{"compound": "BeBaSi2O6", "space_group": "P21", "method": "r2SCAN", "heat of formation [eV per atom]": -3.12}
{"compound": "TiFeCsO4", "space_group": "Pna21", "method": "r2SCAN+U", "ρ_calc [g/cm³]": 3.72, "formation energy with respect to competing phases [meV per atom]": 11}
{"compound": "MnB2O4", "space_group": "Pc", "system": "kelvin: 600", "method": "PBEsol+DMFT on the frontier bands at 600 K, paramagnetic", "PM-phase bandgap E_g with the frontier bands treated in DMFT [eV]": 6.4, "single-axis long-lived local moment of the paramagnetic phase with the frontier bands treated in DMFT [μB]": 5, "instantaneous local magnetic moment along one axis from DMFT on the frontier bands [μB]": 5}
{"compound": "PtYSi", "space_group": "Pnma", "method": "PBEsol", "atomic volume [Å³/atom]": 18.2}
{"compound": "Ge2H7Cl3", "space_group": "P1", "method": "r2SCAN+D4", "heat of formation [eV per atom]": -0.29}
{"compound": "GaMnLa", "space_group": "Amm2", "system": "transition: Curie", "method": "PBE force theorem", "force-theorem Weiss temperature [K]": -209}
{"compound": "Al3CuPd2Hf3", "space_group": "P-62m", "method": "r2SCAN", "calculated band gap [eV]": 0.00}
{"compound": "AgTmF4", "space_group": "Cmcm", "method": "r2SCAN", "atomic volume [Å³/atom]": 12.6}
{"compound": "Sc3SnO", "space_group": "Pm-3m", "method": "PBE", "ρ_calc [g/cm³]": 5.07, "atomization energy per atom [eV per atom]": 5.24, "electronic DOS g(E_F) [per eV per atom]": 1.09}
{"compound": "PbO2", "space_group": "Pnma", "method": "r2SCAN+rVV10", "calculated minimum direct band gap [eV]": 0.16}
{"compound": "GaZnSc2", "space_group": "I4/mmm", "method": "r2SCAN", "heat of formation [eV per atom]": -0.55}
{"compound": "BeBO3", "space_group": "P2/c", "method": "PBE", "heat of formation [eV per atom]": -1.96}
{"compound": "CuI", "space_group": "P4/nmm", "experimental value": "CuI (marshite, F-43m): density 5.62 g/cm³ (298 K)", "method": "r2SCAN+D3", "ρ_calc [g/cm³]": 6.06, "formation energy with respect to competing phases [meV per atom]": 14}
{"compound": "AlMn2RbO6", "space_group": "Cmcm", "method": "r2SCAN+rVV10", "heat of formation [eV per atom]": -2.44}
{"compound": "CoLiRb2F6", "space_group": "P63mc", "method": "r2SCAN+U", "atomic volume [Å³/atom]": 14.1}
{"compound": "YLuTl2O4", "space_group": "P2/m", "method": "HSE06+D3", "calculated band gap [eV]": 2.59}